Q: What does revTPSS give for the (11-20) face of PbSnSe2 in No. 166 (film thickness 4.3 Å)?
A: The ionisation energy is 4.67 eV.

Q: What does LDA give for the (11-20) surface of HfSiC2 in R3m (9.8 Å film)?
A: The ionisation energy is 4.04 eV.

Q: What does PBE give for a 2D slab of AlP?
A: The ionisation energy is 5.35 eV.

Task: estimate the PBEsol result for a slab cut parallel to the (110) plane of GaSb (around 11 Å in thickness).
Answer: ionisation energy 4.56 eV

Task: estimate the HSE06@PBE result for a sheet of As2S3 in P21/c (1 layer).
Answer: ionisation energy 6.35 eV

Task: estimate the rVV10 result for a 2D slab of ZnI2 in No. 137 (2 ML).
Answer: ionisation energy 5.98 eV

Q: What does PBE give for a slab cut parallel to the (100) plane of RbAuS (around 10 Å in thickness)?
A: The ionisation energy is 4.14 eV.

Task: estimate the PBE result for the (100) face of Ga2AlP3 in No. 44 (film thickness 7.7 Å).
Answer: ionisation energy 5.44 eV

Task: estimate the TPSS result for a 2D slab of GeSb2Se2Te2 in No. 160 (2 ML) (remark: doubtful).
Answer: ionisation energy 4.67 eV

Task: estimate the HSE06 result for the (110) face of TiSnS4 in No. 74 (film thickness 7.5 Å).
Answer: ionisation energy 6.60 eV

Task: estimate the HSE06@PBE result for the (100) face of TlGaTe2 in No. 140 (film thickness 4.2 Å).
Answer: ionisation energy 5.56 eV

Task: estimate the PBE0@PBE result for the (010) face of ordered In0.5Ga0.5N in No. 26 (film thickness 11.7 Å).
Answer: ionisation energy 6.23 eV